Formula & Space group & System & Method & Remark & Result \\
\hline
zinc-blende GaN & No. 216 & F_N defect, 1 in 16 & DFT (LDA) & doubtful: it includes the strain energy of another functional's geometry & substitution energy 0.56 eV \\
(110)-oriented Pt3Rh5 surface & No. 123 & 9.6 Å film & HSEsol & - & work function 5.57 eV \\
(001)-oriented Ca8PN4 surface & No. 216 & 15.7 Å film & PET-OMat-S (machine-learned potential) & - & surface energy 0.34 J/m2 \\
La14InAl & P4/mmm & neutral O interstitial, 32-atom cell, from the pure elements & SevenNet-l3i5 (machine-learned potential) & - & formation energy -5.41 eV \\
UB2 & P6/mmm & (11-20) surface, 10.7 Å film & DFT-r2SCAN & - & surface energy 3.09 J/m2 \\
(101)-oriented ZnPdLa4 surface & No. 124 & 4.7 Å film & DFT-PBEsol & - & surface energy 0.87 J/m2 \\
Mo5Ag2 & I4/mmm & - & DFT-PBEsol & - & bulk modulus 189 GPa \\
In7Pd3 & No. 229 & Sn_In defect (4-fold site), 1 in 28 & DFT-r2SCAN & doubtful & substitution energy 0.39 eV \\
Ga5AuTe8 & No. 111 & neutral Ga_Te defect (next to 1 Au and 2 Ga), 28-atom cell, from the pure elements & PET-OMat-S+D3(BJ) (machine-learned potential) & - & formation energy 1.13 eV \\
(100)-oriented Cd3BeS4 surface & No. 121 & 11.2 Å film & DFT-PBEsol & - & surface energy 1.10 J/m2 \\
Ga2Ti5N3 & No. 166 & neutral v_Ti defect (site 2 of 3), 40-atom cell, from the pure elements & DFT-r2SCAN & - & formation energy 3.33 eV \\
TaY3O7 & No. 63 & Mo_Ta defect, 1 in 4 & DFT-PBEsol & - & calculated widest gap near the Fermi level 1.926 eV; calculated gap between filled and empty levels 0.211 eV \\